Formula & Space group & Case & Functional & Result \\
\hline
PdCuZn$_2$ & Fm-3m & - & r2SCAN & cell volume per atom 13 Å³ per atom \\
Ni$_2$PtCuN & P4/mmm & - & r2SCAN & ΔE$_f$ 0.0 eV/atom \\
Li3Ni5FeO9 & C2/m & - & r²SCAN+U & cell volume per atom 9 Å³ per atom \\
Fr$_2$SiF$_6$ & Fm-3m & - & HSE06 & computed bandgap 8.5 eV \\
SrSn$_5$ & Immm & - & r2SCAN & density ρ 6.38 g/cm^3; decomposition energy (negative if stable) 70 meV per atom; energy of cohesion 3.25 eV/atom; DOS at the Fermi level 0.40 per eV per atom \\
BiTeBr (bismuth tellurium bromide) & P3m1 & - & vdW-DF3-opt2 & magnetic moment 0.0 μ_B/atom \\
Tl$_3$SbTe$_3$ & R3m & - & r²SCAN+rVV10 & cell volume per atom 35 Å³ per atom \\
KLaGeSe$_4$ & P2$_1$ & - & r²SCAN+rVV10 & magnetic moment 0.0 μ_B/atom \\
IrPS & Pmn2$_1$ & temperature: 600 & self-consistent phonons (a learned potential corrected by PBEsol, on DFT's structure as the potential relaxed it when warm) & static frequency of the softest superlattice mode at 600 K from SCPH using an interatomic potential corrected to PBEsol 67 1/cm; lowest static phonon frequency among modes that double the unit cell at 600 K from SCPH using a potential corrected to PBEsol 76 1/cm; static frequency ω of the lowest-lying q = 0 optical phonon at T = 600 K by SCPH on a PBEsol-corrected potential 128 1/cm; 600 K anharmonicity metric σ computed by SCPH with a machine-learned force field corrected to PBEsol 0.18; V(600 K) from SCPH with a PBEsol-corrected MLIP 15.54 Å³ per atom; SCPH phonon free energy at 600 K using a machine-learned potential corrected to PBEsol -62.7 meV per atom \\
KNaTa$_2$S$_4$ & P-3m1 & temperature: 300 & Boltzmann equation in PET-MAD, on a structure that the potential relaxed and DFT didn't & ratio of coherences' conductivity κ$_C$ to total lattice thermal conductivity at 300 K (Boltzmann equation, machine-learned force field) 1 %; MLIP-BTE ratio of four-phonon to total scattering for heat-conducting modes at T = 300 K 14 %; phonon MFP at 50% of cumulative κ$_L$ at 300 K from the Boltzmann transport equation with an MLIP 54.6 nm \\
Ba2AuInO5 & P4/mmm & - & r²SCAN+rVV10 & ΔE$_f$ -2.0 eV/atom \\
BaRu$_4$Sn$_2$ & I4/mcm & element: Sn & PET-MAD, harmonic, on a structure that the potential relaxed and DFT didn't & lowest Γ-point optical phonon frequency from a machine-learned potential (negative if imaginary) 58 1/cm; maximum phonon frequency at Γ from a machine-learned interatomic potential (no NAC) 247 1/cm; MLIP-predicted frequency of the softest cell-doubling mode (negative for an unstable mode) 37 1/cm; MLIP minimum phonon frequency ω$_{min}$ (negative if imaginary, otherwise 0) 0 1/cm; maximum phonon frequency (machine-learning potential) 259 1/cm; first moment of the normalised phonon DOS from a machine-learned potential 132 1/cm \\
LiTaH4 & I41/amd & - & r2SCAN & cell volume per atom 7 Å³ per atom \\
LiCu$_2$P & Fm-3m & - & r2SCAN & density ρ 5.88 g/cm^3; energy of cohesion 3.42 eV/atom; DOS at the Fermi level 0.033 per eV per atom \\
TiW$_3$ & Fm-3m & - & r2SCAN & ΔE$_f$ 0.0 eV/atom \\
VWP & Pnma & - & r2SCAN & r.m.s. velocity on the Fermi surface 2.80 10⁵ m/s \\
ScPd$_6$In & Fm-3m & - & r2SCAN & magnetic moment 0.0 μ_B/atom \\
PtSbSe & R3 & - & r2SCAN & computed bandgap 0.0 eV \\
Ta2WRe & Fm-3m & - & r2SCAN & phonon-limited resistivity at 300 K along the most conductive direction (r2SCAN) 4.55 μΩ-cm; resistivity anisotropy ρ$_{max}$/ρ$_{min}$ (r2SCAN) 1; phonon-limited resistivity at 77 K from the Ziman formula (r2SCAN) 0.63 μΩ-cm; phonon-limited temperature coefficient of resistivity α (r2SCAN, 300 K) 0.366 % per K; τ$_{Drude}$ (300 K, r2SCAN) 22.1 fs; Drude plasma frequency calculated with r2SCAN 6.98 eV \\
KNaB$_2$O$_4$ & R-3 & - & r2SCAN & cell volume per atom 13 Å³ per atom \\
palmierite-type strontium orthovanadate & - & - & r²SCAN, of the electrons alone, at long wavelengths & refractive index 1.895; birefringence magnitude 0.012 \\
RaBeCl$_4$ & C2/m & - & r²SCAN+rVV10 & cell volume per atom 27 Å³ per atom \\
BiSbO$_3$ & F-43m & - & r²SCAN+rVV10 & static k value 13 \\
SrSbSeF & P4/nmm & - & r2SCAN & minimum principal-axis plasma energy ħω_p,min 0.07 eV; integrated solar absorptance A$_{sol}$ of an optically flat surface 46 %; Q$_{LSP}$ (−ε′/ε″) at 633 nm 0.00; power reflection coefficient at 633 nm 54 %; luminous transmittance in daylight (10 nm film) 82 % \\